Computed values

Ba2ScTiS6 (space group R-3m, no. 166) by r2SCAN → Ba 5d projected DOS at the Fermi level (states/eV per Ba atom) 0.081, Sc 3d projected DOS at the Fermi level (states/eV per Sc atom) 0.060, Ti 3d projected DOS at the Fermi level (states/eV per Ti atom) 0.057, S 3p projected DOS at the Fermi level (states/eV per S atom) 0.81
VFeSi (space group Amm2, no. 38) by r2SCAN → V 3d projected DOS at the Fermi level (states/eV per V atom) 1.23, Fe 3d projected DOS at the Fermi level (states/eV per Fe atom) 0.56, Si 3p projected DOS at the Fermi level (states/eV per Si atom) 0.091
PtRh5Te8 (space group F-43m, no. 216) by r2SCAN → Pt 5d projected DOS at the Fermi level (states/eV per Pt atom) 0.37, Rh 4d projected DOS at the Fermi level (states/eV per Rh atom) 0.58, Te 5s projected DOS at the Fermi level (states/eV per Te atom) 0.025, Te 5p projected DOS at the Fermi level (states/eV per Te atom) 0.39
Y3PdZn3Ge2 (space group P-62m, no. 189) by r2SCAN → Y 4d projected DOS at the Fermi level (states/eV per Y atom) 0.63, Pd 4d projected DOS at the Fermi level (states/eV per Pd atom) 0.097, Zn 3d projected DOS at the Fermi level (states/eV per Zn atom) 0.009, Ge 4s projected DOS at the Fermi level (states/eV per Ge atom) 0.006, Ge 4p projected DOS at the Fermi level (states/eV per Ge atom) 0.17
MnPt15Cu4 (space group P4/mmm) by r2SCAN → Mn 3d projected DOS at the Fermi level (states/eV per Mn atom) 0.22, Pt 5d projected DOS at the Fermi level (states/eV per Pt atom) 0.77, Cu 3d projected DOS at the Fermi level (states/eV per Cu atom) 0.27
NdNi4Si (space group Cmmm, no. 65) by r2SCAN → Nd 5d projected DOS at the Fermi level (states/eV per Nd atom) 0.52, Ni 3d projected DOS at the Fermi level (states/eV per Ni atom) 0.57, Si 3p projected DOS at the Fermi level (states/eV per Si atom) 0.38
BaPd2P (space group I41/amd) by r2SCAN+rVV10 → Ba 5d projected DOS at the Fermi level (states/eV per Ba atom) 0.15, Pd 4d projected DOS at the Fermi level (states/eV per Pd atom) 0.21, P 3p projected DOS at the Fermi level (states/eV per P atom) 0.44
Sc4CoZn3 (space group P4/mmm) by r2SCAN → Sc 3d projected DOS at the Fermi level (states/eV per Sc atom) 0.84, Co 3d projected DOS at the Fermi level (states/eV per Co atom) 0.17, Zn 3d projected DOS at the Fermi level (states/eV per Zn atom) 0.018
Pr2Ru3Ge5 (space group Ibam, no. 72) by r2SCAN → Pr 5d projected DOS at the Fermi level (states/eV per Pr atom) 0.15, Ru 4d projected DOS at the Fermi level (states/eV per Ru atom) 0.24, Ge 4s projected DOS at the Fermi level (states/eV per Ge atom) 0.010, Ge 4p projected DOS at the Fermi level (states/eV per Ge atom) 0.094
MnRu3 (space group P63/mmc, no. 194) by r2SCAN → Mn 3d projected DOS at the Fermi level (states/eV per Mn atom) 0.46, Ru 4d projected DOS at the Fermi level (states/eV per Ru atom) 0.68
Ca2LaAg6 (space group P6/mmm, no. 191) by r2SCAN → Ca 3d projected DOS at the Fermi level (states/eV per Ca atom) 0.37, La 5d projected DOS at the Fermi level (states/eV per La atom) 1.32, La 4f projected DOS at the Fermi level (states/eV per La atom) 0.14, Ag 4d projected DOS at the Fermi level (states/eV per Ag atom) 0.032
Ca5Pt2Ag2 (space group Cmce, no. 64) by r2SCAN → Ca 3d projected DOS at the Fermi level (states/eV per Ca atom) 0.39, Pt 5d projected DOS at the Fermi level (states/eV per Pt atom) 0.13, Ag 4d projected DOS at the Fermi level (states/eV per Ag atom) 0.019
Ca2PtGa6 (space group P-3m1, no. 164) by r2SCAN → Ca 3d projected DOS at the Fermi level (states/eV per Ca atom) 0.35, Pt 5d projected DOS at the Fermi level (states/eV per Pt atom) 0.36, Ga 4s projected DOS at the Fermi level (states/eV per Ga atom) 0.078, Ga 4p projected DOS at the Fermi level (states/eV per Ga atom) 0.31
La4ZrSn3 (space group I4/mcm, no. 140) by r2SCAN → La 5d projected DOS at the Fermi level (states/eV per La atom) 0.80, La 4f projected DOS at the Fermi level (states/eV per La atom) 0.086, Zr 4d projected DOS at the Fermi level (states/eV per Zr atom) 0.90, Sn 5s projected DOS at the Fermi level (states/eV per Sn atom) 0.011, Sn 5p projected DOS at the Fermi level (states/eV per Sn atom) 0.13
Ba6PtIn2 (space group P21/c, no. 14) by r2SCAN → Ba 5d projected DOS at the Fermi level (states/eV per Ba atom) 0.42, Pt 5d projected DOS at the Fermi level (states/eV per Pt atom) 0.043, In 5s projected DOS at the Fermi level (states/eV per In atom) 0.019, In 5p projected DOS at the Fermi level (states/eV per In atom) 0.95
Ti6BiN (space group R-3m) by r2SCAN → Ti 3d projected DOS at the Fermi level (states/eV per Ti atom) 0.85, Bi 6s projected DOS at the Fermi level (states/eV per Bi atom) 0.020, Bi 6p projected DOS at the Fermi level (states/eV per Bi atom) 0.063, N 2p projected DOS at the Fermi level (states/eV per N atom) 0.034
Cr2V4Se9 (space group C2/c, no. 15) by r2SCAN → Cr 3d projected DOS at the Fermi level (states/eV per Cr atom) 0.13, V 3d projected DOS at the Fermi level (states/eV per V atom) 0.64, Se 4p projected DOS at the Fermi level (states/eV per Se atom) 0.19
CaNiO3 (space group I4/mcm, no. 140) by r2SCAN+U → Ca 3d projected DOS at the Fermi level (states/eV per Ca atom) 0.019, Ni 3d projected DOS at the Fermi level (states/eV per Ni atom) 0.16, O 2p projected DOS at the Fermi level (states/eV per O atom) 0.31
CeNiGa (space group P-62m) by r2SCAN → Ce 5d projected DOS at the Fermi level (states/eV per Ce atom) 0.43, Ce 4f projected DOS at the Fermi level (states/eV per Ce atom) 1.11, Ni 3d projected DOS at the Fermi level (states/eV per Ni atom) 0.12, Ga 4s projected DOS at the Fermi level (states/eV per Ga atom) 0.010, Ga 4p projected DOS at the Fermi level (states/eV per Ga atom) 0.15
Rh4PdB2 (space group Ima2) by r2SCAN → Rh 4d projected DOS at the Fermi level (states/eV per Rh atom) 1.35, Pd 4d projected DOS at the Fermi level (states/eV per Pd atom) 0.60, B 2p projected DOS at the Fermi level (states/eV per B atom) 0.076
La8SbP3Te4 (space group R-3m, no. 166) by r2SCAN+rVV10 → La 5d projected DOS at the Fermi level (states/eV per La atom) 0.63, La 4f projected DOS at the Fermi level (states/eV per La atom) 0.088, Sb 5s projected DOS at the Fermi level (states/eV per Sb atom) 0.002, Sb 5p projected DOS at the Fermi level (states/eV per Sb atom) 0.079, P 3p projected DOS at the Fermi level (states/eV per P atom) 0.049, Te 5s projected DOS at the Fermi level (states/eV per Te atom) 0.002
WRh3Ga2 (space group P4/mmm, no. 123) by r2SCAN → W 5d projected DOS at the Fermi level (states/eV per W atom) 0.79, Rh 4d projected DOS at the Fermi level (states/eV per Rh atom) 0.46, Ga 4s projected DOS at the Fermi level (states/eV per Ga atom) 0.027, Ga 4p projected DOS at the Fermi level (states/eV per Ga atom) 0.14
MgZrRhPt (space group F-43m) by r2SCAN → Zr 4d projected DOS at the Fermi level (states/eV per Zr atom) 0.61, Rh 4d projected DOS at the Fermi level (states/eV per Rh atom) 0.76, Pt 5d projected DOS at the Fermi level (states/eV per Pt atom) 0.39
rock-salt lutetium bismuthide (space group Fm-3m, no. 225) by r2SCAN+rVV10 → Lu 5d projected DOS at the Fermi level (states/eV per Lu atom) 0.15, Lu 4f projected DOS at the Fermi level (states/eV per Lu atom) 0.001, Bi 6s projected DOS at the Fermi level (states/eV per Bi atom) 0.001, Bi 6p projected DOS at the Fermi level (states/eV per Bi atom) 0.075
La2Cu4Ga3Si (space group P-4m2, no. 115) by r2SCAN → La 5d projected DOS at the Fermi level (states/eV per La atom) 0.88, La 4f projected DOS at the Fermi level (states/eV per La atom) 0.082, Cu 3d projected DOS at the Fermi level (states/eV per Cu atom) 0.13, Ga 4s projected DOS at the Fermi level (states/eV per Ga atom) 0.042, Ga 4p projected DOS at the Fermi level (states/eV per Ga atom) 0.52, Si 3p projected DOS at the Fermi level (states/eV per Si atom) 0.26
Sr6Zn5Al (space group Cmmm, no. 65) by r2SCAN → Sr 4d projected DOS at the Fermi level (states/eV per Sr atom) 0.71, Zn 3d projected DOS at the Fermi level (states/eV per Zn atom) 0.005, Al 3p projected DOS at the Fermi level (states/eV per Al atom) 1.13
Sc4PdZn2In (space group R-3m, no. 166) by r2SCAN → Sc 3d projected DOS at the Fermi level (states/eV per Sc atom) 0.82, Pd 4d projected DOS at the Fermi level (states/eV per Pd atom) 0.19, Zn 3d projected DOS at the Fermi level (states/eV per Zn atom) 0.013, In 5s projected DOS at the Fermi level (states/eV per In atom) 0.008, In 5p projected DOS at the Fermi level (states/eV per In atom) 0.23
La2Cu3Al5 (space group Ibam, no. 72) by r2SCAN → La 5d projected DOS at the Fermi level (states/eV per La atom) 0.90, La 4f projected DOS at the Fermi level (states/eV per La atom) 0.066, Cu 3d projected DOS at the Fermi level (states/eV per Cu atom) 0.11, Al 3p projected DOS at the Fermi level (states/eV per Al atom) 0.33
SrCu5In2 (space group Immm, no. 71) by r2SCAN → Sr 4d projected DOS at the Fermi level (states/eV per Sr atom) 0.45, Cu 3d projected DOS at the Fermi level (states/eV per Cu atom) 0.083, In 5s projected DOS at the Fermi level (states/eV per In atom) 0.078, In 5p projected DOS at the Fermi level (states/eV per In atom) 0.52
Nb2MoCr (space group Imma, no. 74) by r2SCAN → Nb 4d projected DOS at the Fermi level (states/eV per Nb atom) 0.48, Mo 4d projected DOS at the Fermi level (states/eV per Mo atom) 0.47, Cr 3d projected DOS at the Fermi level (states/eV per Cr atom) 0.98
TiAl3-type HfGa3 by r2SCAN → Hf 5d projected DOS at the Fermi level (states/eV per Hf atom) 0.53, Ga 4s projected DOS at the Fermi level (states/eV per Ga atom) 0.015, Ga 4p projected DOS at the Fermi level (states/eV per Ga atom) 0.12
Hf3Zn2Al (space group P4/mmm, no. 123) by r2SCAN → Hf 5d projected DOS at the Fermi level (states/eV per Hf atom) 0.91, Zn 3d projected DOS at the Fermi level (states/eV per Zn atom) 0.013, Al 3p projected DOS at the Fermi level (states/eV per Al atom) 0.11